{"formula": "rock salt-structured ZrC (001)–Sn (100) interface", "xc": "r²SCAN+rVV10", "work of separation W_sep [J m⁻²]": 1.47, "work of adhesion Wad (at most 2γ_metal) [J m⁻²]": 1.19, "contact angle θ [degrees]": 0, "interfacial spacing d [Å]": 2.51}
{"formula": "cubic YNiSb (110)/tetragonal HfSiO4 (101)", "xc": "r²SCAN+rVV10", "work of separation W_sep [J m⁻²]": 1.56, "closest atomic contact across the interface [Å]": 2.34, "interface dipole [eV]": 1.06}
{"formula": "R-3 MgPdF6(01-12) on R-3c LaAlO3(0001)", "xc": "r²SCAN+rVV10", "work of separation W_sep [J m⁻²]": 1.49, "closest atomic contact across the interface [Å]": 1.76, "interface dipole [eV]": 2.14}
{"formula": "cubic CdSe (110)/monoclinic TiS3 (001)", "xc": "r²SCAN+rVV10", "work of separation W_sep [J m⁻²]": 0.24, "closest atomic contact across the interface [Å]": 3.50, "interface dipole [eV]": 0.07}
{"formula": "orthorhombic TiGe2 (111)/monoclinic As2Te3 (001)", "xc": "r²SCAN+rVV10", "remark": "this method failed a lab check: work of separation", "work of separation W_sep [J m⁻²]": 0.61}
{"formula": "Mn5Si3-structured Ti5Si3 (10−10)–Cu (001) interface", "xc": "r²SCAN+rVV10", "work of separation W_sep [J m⁻²]": 3.84, "work of adhesion Wad (at most 2γ_metal) [J m⁻²]": 3.84, "contact angle θ [degrees]": 25, "interfacial spacing d [Å]": 1.66}
{"formula": "cubic NdCd (111)/monoclinic ZnSiO3 (100)", "xc": "r²SCAN+rVV10", "remark": "this method failed a lab check: work of separation", "work of separation W_sep [J m⁻²]": 2.83}
{"formula": "cubic PrMg (100)/orthorhombic SiS2 (010)", "xc": "r²SCAN+rVV10", "remark": "this method failed a lab check: work of separation", "work of separation W_sep [J m⁻²]": 3.25}
{"formula": "tetragonal Cr5B3 (112)/orthorhombic TiSi (001)", "xc": "r²SCAN+rVV10", "work of separation W_sep [J m⁻²]": 4.36, "closest atomic contact across the interface [Å]": 2.17, "work function difference (Cr5B3 minus TiSi) [eV]": -0.05}
{"formula": "monoclinic MoO2 (010)/hexagonal LaZn5 (0001)", "xc": "r²SCAN+rVV10", "work of separation W_sep [J m⁻²]": 1.93, "closest atomic contact across the interface [Å]": 1.95, "work function difference (MoO2 minus LaZn5) [eV]": 1.49}
{"formula": "orthorhombic Ge2ON2 (110)/tetragonal ZrSiO4 (110)", "xc": "r²SCAN+rVV10", "work of separation W_sep [J m⁻²]": 1.12, "closest atomic contact across the interface [Å]": 1.73, "interface dipole [eV]": 0.59}
{"formula": "cubic Mg3P2 (110)/cubic AlAs (110)", "xc": "r²SCAN+rVV10", "work of separation W_sep [J m⁻²]": 0.89, "closest atomic contact across the interface [Å]": 2.36, "interface dipole [eV]": -1.05}
{"formula": "tetragonal SrZnF4 (001)/monoclinic As2Te3 (001)", "xc": "r²SCAN+rVV10", "work of separation W_sep [J m⁻²]": 0.27, "closest atomic contact across the interface [Å]": 2.90, "interface dipole [eV]": -0.04}
{"formula": "tetragonal AlInP2 (100) [zincblende (110)]/cubic GaAs (110)", "xc": "r²SCAN+rVV10", "ideal work of separation [J m⁻²]": 1.97, "minimum atom–atom separation across the interface [Å]": 2.36, "interface dipole [eV]": 0.04}
{"formula": "F-43m InP(110) on Fm-3m Rb2TeCl6(110)", "xc": "r²SCAN+rVV10", "work of separation W_sep [J m⁻²]": 0.58, "closest atomic contact across the interface [Å]": 2.46, "interface dipole [eV]": 0.52}
{"formula": "Cu(111) on C-ended W2C(110) (ζ-Fe2N structure)", "xc": "r²SCAN+rVV10", "work of separation W_sep [J m⁻²]": 2.86, "work of adhesion Wad (at most 2γ_metal) [J m⁻²]": 2.86, "contact angle θ [degrees]": 57, "interfacial spacing d [Å]": 1.71}
{"formula": "cubic Sc2O3 (110)/cubic CsPbF3 (110)", "xc": "r²SCAN+rVV10", "work of separation W_sep [J m⁻²]": 0.86, "closest atomic contact across the interface [Å]": 2.05, "interface dipole [eV]": 0.02}
{"formula": "cubic FeRh (111)/cubic Pd (111)", "xc": "r²SCAN+rVV10", "work of separation W_sep [J m⁻²]": 4.00, "closest atomic contact across the interface [Å]": 2.48, "work function difference (FeRh minus Pd) [eV]": -0.63}
{"formula": "rutile-structured IrO2 (110)–Al (111) interface", "xc": "r²SCAN+rVV10", "remark": "this method failed its lab check", "work of separation W_sep [J m⁻²]": 3.49, "work of adhesion Wad (at most 2γ_metal) [J m⁻²]": 2.06, "contact angle θ [degrees]": 0}
{"formula": "monoclinic Pd5B2 (11-1)/tetragonal BaTiO3 (100)", "xc": "r²SCAN+rVV10", "remark": "this method failed a lab check: work of separation", "work of separation W_sep [J m⁻²]": 1.20}
{"formula": "orthorhombic CaPtO3 (110)/cubic La2Zr2O7 (110)", "xc": "r²SCAN+rVV10", "work of separation W_sep [J m⁻²]": 1.46, "closest atomic contact across the interface [Å]": 2.07, "interface dipole [eV]": 0.64}
{"formula": "TiO2 (001) (anatase type)–Ni (111) interface", "xc": "r²SCAN+rVV10", "remark": "this method failed a lab check: a work of adhesion's change between two substrates", "work of separation W_sep [J m⁻²]": 1.53, "work of adhesion Wad (at most 2γ_metal) [J m⁻²]": 1.53, "contact angle θ [degrees]": 112, "measured": "Ni on TiO2: work of adhesion 1.76 J/m² (liquid metal, sessile drop)"}
{"formula": "cubic MgS (100)/4H SiC (11-20)", "xc": "r²SCAN+rVV10", "work of separation W_sep [J m⁻²]": 2.06, "closest atomic contact across the interface [Å]": 2.15, "interface dipole [eV]": -2.07}
{"formula": "tetragonal Co2B (101)/hexagonal AlN (10-10)", "xc": "r²SCAN+rVV10", "remark": "this method failed a lab check: work of separation", "work of separation W_sep [J m⁻²]": 2.50}
{"formula": "cubic Pd (111)/trigonal SrGeTeO6 (0001)", "xc": "r²SCAN+rVV10", "remark": "this method failed a lab check: work of separation", "work of separation W_sep [J m⁻²]": 0.50}
{"formula": "Pm-3m ScAl3(111) on P63/mmc Cr2AlC(0001)", "xc": "r²SCAN+rVV10", "work of separation W_sep [J m⁻²]": 4.83, "closest atomic contact across the interface [Å]": 2.62, "work function difference (ScAl3 minus Cr2AlC) [eV]": -0.31}
{"formula": "tetragonal PbTiO3 (100)/cubic ZnS (110)", "xc": "r²SCAN+rVV10", "work of separation W_sep [J m⁻²]": 0.68, "closest atomic contact across the interface [Å]": 2.04, "interface dipole [eV]": -0.74}
{"formula": "F-43m SiC(111)B on P-3m1 HfS2(0001)", "xc": "r²SCAN+rVV10", "work of separation W_sep [J m⁻²]": 0.69, "closest atomic contact across the interface [Å]": 2.22, "interface dipole [eV]": -0.06}
{"formula": "cubic MgSe2 (100)/tetragonal BiOBr (001)", "xc": "r²SCAN+rVV10", "work of separation W_sep [J m⁻²]": 0.20, "closest atomic contact across the interface [Å]": 3.37, "interface dipole [eV]": 0.11}
{"formula": "rock salt-structured VN (001)–Ag (111) interface", "xc": "r²SCAN+rVV10", "work of separation W_sep [J m⁻²]": 1.39, "work of adhesion Wad (at most 2γ_metal) [J m⁻²]": 1.39, "contact angle θ [degrees]": 83, "interfacial spacing d [Å]": 2.50}
{"formula": "orthorhombic InBr (010)/tetragonal SrTiN2 (001)", "xc": "r²SCAN+rVV10", "work of separation W_sep [J m⁻²]": 0.49, "closest atomic contact across the interface [Å]": 2.27, "interface dipole [eV]": 0.91}
{"formula": "tetragonal CdSnP2 (101)/tetragonal AgInS2 (101), fit 2", "xc": "r²SCAN+rVV10", "ideal work of separation [J m⁻²]": 0.91, "minimum atom–atom separation across the interface [Å]": 2.11, "interface dipole [eV]": -0.88}